We ran rev-vdW-DF2 on gaseous Zn(C8H11N2)(Et) (C8H11N2 has SMILES CC(C)N=Cc1ccc[n-]1) (from the crystal with space group P21/c, 4 formula units per primitive cell) and found that its permanent electric dipole moment (μ) is 2.38 D, its mean bond length ⟨d(Zn–N)⟩ is 2.030 angstrom and its mean bond length ⟨d(Zn–C)⟩ is 1.954 angstrom.

We ran HSE06 on r2SCAN+rVV10 geometries on monoclinic (P21/c) Hf0.5Zr0.5O2 with Ce on 6.25% of the cation sites (stress-free, one quasi-random Hf15Zr15Ce2O64 cell) (remark: not checked against measurements) and found that its calculated energy gap (counting any defect levels) is 4.08 eV.

When Hf0.5Zr0.5O2 with the monoclinic P21/c structure and 12.5% cationic substitution by Ti (epitaxially strained to the (001) plane of the polar phase at +2% biaxial strain, in its own lowest-energy orientation, single Hf14Zr14Ti4O64 SQS) is calculated with r2SCAN+rVV10, the β angle is 99.5 degrees, the cell volume normalized per cation site is 34.18 Å3 and the average biaxial film stress σf (compressive negative) is -0.1 GPa.

When a Zn atom (bonded to 4 O at 1.91 to 2.05 Å) in amorphous InGaZnO4 (cooled at 270 K/ps) (defect-free, quenched sample 3) is calculated with HSE06 on r2SCAN geometries (remark: such values missed their lab check; a learned potential made the glass; the sign means little, as η is near 1), the C_Q(⁶⁷Zn) is 10.5 MHz.

We ran r²SCAN on a Na interstitial in zinc-blende GaAs (at the global minimum of its migration energy profile) (remark: this method missed its lab check) and found that its Ω_rel for q = +1 with EF at the valence-band maximum is 16.7 Å3 and its relaxation volume ΔV_rel of the +1 charge state, Fermi energy at the conduction band edge is 34.4 Å3.

When interstitial C at the coincidence interface of RuAl(110) with Ta-terminated WC-type TaN(0001) (one solute atom per 1.51 nm², matched at 6:10 surface cells, rotated by 24.7°, TaN strained by 1.6% and -0.5%) is calculated with RPBE (remark: the same calculation in r2SCAN missed its lab check; an idealized interface, with no sites tried inside the TaN; a lower, rearranged form isn't counted; the conductor would break within itself first), the solute-induced change in the work of separation per solute atom in the Rice-Wang model, solute on the RuAl side after fracture (negative = embrittling) is 0.17 eV.

When SO4²⁻ binding to [Y(H2O)8]³⁺ in water to give [Y(SO4)(H2O)7]⁺ with release of H2O (ligand, in any protonation state: sulfate) is calculated with ωB97M-V/SMD//B3LYP-D4 with 12 explicit outer waters (remark: this method missed its lab check; the method's mean absolute error on like measurements is 1.8 log units), the log K for binding at 25 °C is 5.3 and the standard molar Gibbs energy of reaction at 25 °C is -30.1 kJ/mol.

We ran RPBE//rev-vdW-DF2 on MoO_ads → Mo_ads + O_ads on tetragonal-phase MoSi2(112), Si-terminated (remark: this method puts whole depositions too far uphill) and found that its surface reaction energy ΔE, each adsorbate in its own cell is 0.57 eV.